Calculated properties

When the (101) face of orthorhombic BiZn2O2(PO4) (Pnma) is calculated with r²SCAN (remark: perhaps lowered by a distortion), the surface energy γ is 0.76 J m⁻².
We ran r²SCAN on cubic PtInSb (F-43m) and found that its ρ is 10.55 g/cm^3, its atomization energy per atom is 4.00 eV per atom and its D(E_F) is 0.297 per eV per atom.
We ran r²SCAN on triclinic Sc2Ga5IrO12 (P-1) and found that its atomic volume is 11.3 Å3/atom.
When monoclinic GeSi3O8 (Cc) is calculated with r²SCAN, the atomic volume is 11.8 Å3/atom.
We ran r²SCAN+U on monoclinic Li3FeO4 (P2/c) and found that its magnetic moment is 0.00 μ_B/atom.
When hexagonal Zr2O (P63/mmc) is calculated with r²SCAN, the atomic volume is 16.3 Å3/atom.
When monoclinic KCr2O4 (P21/m) is calculated with r²SCAN+U, the heat of formation is -2.19 eV per atom.
We ran r²SCAN on the cubic Sr2P7I(111) surface (P213) and found that its surface energy γ is 0.36 J m⁻².
When tetragonal Th2FeNiSb2 (I-42d) is calculated with r²SCAN+rVV10, the B_0 is 117 GPa.
We ran r²SCAN+U on HfV4O6 (Pnma) and found that its B_0 is 165 GPa.
When monoclinic OsSbS (P21/c) is calculated with r²SCAN+rVV10, the atomic volume is 18.5 Å3/atom.
We ran r²SCAN on the (001) surface of Sr2HfSi8O20 (I422) and found that its VBM depth below vacuum is 2.97 eV.
When monoclinic Mg9Ga2O12 (C2/m) (spin polarisation off) is calculated with r²SCAN, the atomic volume is 9.5 Å3/atom.
We ran r²SCAN on Ag7CdIn4 (C2/m) and found that its B_0 is 77 GPa.
When ErRe2 (P63/mmc) is calculated with r²SCAN (remark: 4f moments left out), the magnetic moment is 0.00 μ_B/atom.
We ran r²SCAN on the tetragonal TiTaFe4Al2(111) surface (P4/mmm) and found that its vacuum work function is 4.17 eV.